Computed values

Within HSE06, Au on Si's site in diamond cubic Si (Fd-3m) (in its lowest form at each charge) (remark: the spin is unsure) is found to have a change in formation energy at a hydrostatic volume change of -1.5% (charge -1, Fermi level at the valence band top) of 18 meV, a change in formation energy at a hydrostatic volume change of +1.5% (charge -1, Fermi level at the valence band top) of -20 meV, a change in formation energy at -2% biaxial strain in the (001) plane in the most favourable orientation (charge -1, Fermi level at the valence band top) of -252 meV, a change in formation energy at +2% biaxial strain in the (001) plane in the most favourable orientation (charge -1, Fermi level at the valence band top) of -517 meV, a change in formation energy at -1% strain under uniaxial stress along [110] in the most favourable orientation (charge -1, Fermi level at the valence band top) of -124 meV and a change in formation energy at +1% strain under uniaxial stress along [110] in the most favourable orientation (charge -1, Fermi level at the valence band top) of -122 meV.

An O–H defect pair (O_i–H_i) in HfZrO4 (Pc, No. 7) (chemically ordered alloy, most stable configuration at every charge state) was studied in HSE06 (remark: not checked against measurements), where its change in formation energy at a hydrostatic volume change of -1.5% (charge -1, Fermi level at the valence band top) equals 190 meV, its change in formation energy at a hydrostatic volume change of +1.5% (charge -1, Fermi level at the valence band top) equals -188 meV, its change in formation energy at -2% biaxial strain in the (001) plane (charge -1, Fermi level at the valence band top) equals 146 meV, its change in formation energy at +2% biaxial strain in the (001) plane (charge -1, Fermi level at the valence band top) equals -228 meV, its change in formation energy at -1% strain under uniaxial stress along [100] (charge -1, Fermi level at the valence band top) equals 23 meV and its change in formation energy at +1% strain under uniaxial stress along [100] (charge -1, Fermi level at the valence band top) equals -36 meV.

Within HSE06, substitutional Sb on the N site (Sb_N) in AlN (lowest-energy configuration for each charge state) (remark: not checked against measurements) is found to have a change in formation energy at a hydrostatic volume change of -1.5% (charge 0) of 481 meV, a change in formation energy at a hydrostatic volume change of +1.5% (charge 0) of -471 meV, a change in formation energy at -2% biaxial strain in the (001) plane (charge 0) of 969 meV, a change in formation energy at +2% biaxial strain in the (001) plane (charge 0) of -967 meV, a change in formation energy at -1% strain under uniaxial stress along [100] in the most favourable orientation (charge 0) of 169 meV and a change in formation energy at +1% strain under uniaxial stress along [100] in the most favourable orientation (charge 0) of -175 meV.

Substitutional vanadium on the Ga site in InGaZnO4 (P2/m, No. 10) (cation-ordered structure, lowest-energy configuration for each charge state) was studied in HSE06 (remark: not checked against measurements), where its change in formation energy at a hydrostatic volume change of -1.5% (charge +2, Fermi level at the valence band top) equals 96 meV, its change in formation energy at a hydrostatic volume change of +1.5% (charge +2, Fermi level at the valence band top) equals -98 meV, its change in formation energy at -2% biaxial strain in the (001) plane (charge +2, Fermi level at the valence band top) equals -224 meV, its change in formation energy at +2% biaxial strain in the (001) plane (charge +2, Fermi level at the valence band top) equals 205 meV, its change in formation energy at -1% strain under uniaxial stress along [100] (charge +2, Fermi level at the valence band top) equals -16 meV and its change in formation energy at +1% strain under uniaxial stress along [100] (charge +2, Fermi level at the valence band top) equals 12 meV.

Within HSE06, W on Hf's site next to interstitial H in monoclinic HfO2 (P21/c) (in its lowest form at each charge) (remark: the supercell may bias an open shell's anisotropy; not checked against measurements) is found to have a change in formation energy at a hydrostatic volume change of -1.5% (charge +1, Fermi level at the valence band top) of -35 meV, a change in formation energy at a hydrostatic volume change of +1.5% (charge +1, Fermi level at the valence band top) of 20 meV, a change in formation energy at -2% biaxial strain in the (001) plane (charge +1, Fermi level at the valence band top) of -72 meV, a change in formation energy at +2% biaxial strain in the (001) plane (charge +1, Fermi level at the valence band top) of 16 meV, a change in formation energy at -1% strain under uniaxial stress along [100] (charge +1, Fermi level at the valence band top) of -24 meV and a change in formation energy at +1% strain under uniaxial stress along [100] (charge +1, Fermi level at the valence band top) of 18 meV.

C on N's site next to O on N's site in beta-Si3N4 (P63/m) (in its lowest form at each charge) was studied in HSE06 (remark: the pair may not be bound; not checked against measurements), where its change in formation energy at a hydrostatic volume change of -1.5% (charge +2, Fermi level at the valence band top) equals 11 meV, its change in formation energy at a hydrostatic volume change of +1.5% (charge +2, Fermi level at the valence band top) equals -19 meV, its change in formation energy at -2% biaxial strain in the (001) plane (charge +2, Fermi level at the valence band top) equals 327 meV, its change in formation energy at +2% biaxial strain in the (001) plane (charge +2, Fermi level at the valence band top) equals -444 meV, its change in formation energy at -1% strain under uniaxial stress along [100] in the most favourable orientation (charge +2, Fermi level at the valence band top) equals 56 meV and its change in formation energy at +1% strain under uniaxial stress along [100] in the most favourable orientation (charge +2, Fermi level at the valence band top) equals -57 meV.

A B–B defect pair (B_Si–B_C) in 4H-SiC (lowest-energy configuration for each charge state) was studied in HSE06 (remark: the pair may not be bound; not checked against measurements), where its change in formation energy at a hydrostatic volume change of -1.5% (charge -2, Fermi level at the valence band top) equals -21 meV, its change in formation energy at a hydrostatic volume change of +1.5% (charge -2, Fermi level at the valence band top) equals 15 meV, its change in formation energy at -2% biaxial strain in the (001) plane (charge -2, Fermi level at the valence band top) equals -226 meV, its change in formation energy at +2% biaxial strain in the (001) plane (charge -2, Fermi level at the valence band top) equals -167 meV, its change in formation energy at -1% strain under uniaxial stress along [100] in the most favourable orientation (charge -2, Fermi level at the valence band top) equals -150 meV and its change in formation energy at +1% strain under uniaxial stress along [100] in the most favourable orientation (charge -2, Fermi level at the valence band top) equals -68 meV.

Within HSE06, interstitial Mo in α-Al2O3 (R-3c) (in its lowest form at each charge) (remark: the supercell may bias an open shell's anisotropy; not checked against measurements) is found to have a change in formation energy at a hydrostatic volume change of -1.5% (charge +1, Fermi level at the valence band top) of 440 meV, a change in formation energy at a hydrostatic volume change of +1.5% (charge +1, Fermi level at the valence band top) of -430 meV, a change in formation energy at -2% biaxial strain in the (001) plane (charge +1, Fermi level at the valence band top) of 872 meV, a change in formation energy at +2% biaxial strain in the (001) plane (charge +1, Fermi level at the valence band top) of -665 meV, a change in formation energy at -1% strain under uniaxial stress along [100] in the most favourable orientation (charge +1, Fermi level at the valence band top) of 141 meV and a change in formation energy at +1% strain under uniaxial stress along [100] in the most favourable orientation (charge +1, Fermi level at the valence band top) of -137 meV.